DFT results

When BaLa5Ir3 (C2/m, no. 12) is calculated with r2SCAN, the ΔE_f is -0.64 eV per atom.